First-principles data

With RPBE//rev-vdW-DF2, we obtain for the reaction Cu(hfac)2* → Cu(hfac)* + hfac* on Al-terminated θ-CuAl2(001) precovered with 2.7 CH3 per nm² (1.83 nm² cell, hfac: hexafluoroacetylacetonate) (remark: the saddle has no imaginary mode on a rigid slab; the surface itself rearranges) an energy of the transition state relative to the gas-phase reactant of -2.48 eV and an energy of the transition state less that on the clean surface, both relative to the gas of 0.51 eV.
Calculations on anatase TiO2:Mg,H (1 Mg replacing Ti, 2 interstitial H, 16-formula-unit cell) (lowest-energy configuration found, zero stress, space group P1, axes of the ideal anatase cell with a ≤ b) with PBEsol on r2SCAN+rVV10 geometries (remark: this method missed its lab check) yield an optical permittivity along a of 6.48, an optical permittivity along b of 6.50 and an optical permittivity along c of 5.84.
With r2SCAN + harmonic transition-state theory, we obtain for a Ge dangling bond backed by two Si and one Ge near the interface of SiO2 on relaxed Si0.5Ge0.5(001) (0.9 Å into the Si0.5Ge0.5 from interface 1, total charge 0, reaction: Ge• + HF → Ge-F + H) (remark: one path at one site in one model; the released atom ends up bonded, not free; the products have a lower arrangement; only H's modes are counted; no tunnelling; not checked against measurements) a kinetic isotope effect on the reverse rate, hydrogen over deuterium (at 125 °C) of 2.5 and a kinetic isotope effect on the reverse rate, hydrogen over deuterium (at 400 °C) of 1.8.
Calculations on HF adsorbed on hydroxylated wurtzite ZnO(0001), with 5.6 bridging OH per nm² (coverage 0.92 per nm², reacted: split into F (on Zn) and H (on O), 1 F-H bond opened) with HSE06-D3//r2SCAN+rVV10 (remark: not checked against measurements; the slab has an unscreened polarization field; other products may be lower) yield a reactive adsorption energy from the gas (negative if exothermic) of -1.71 eV.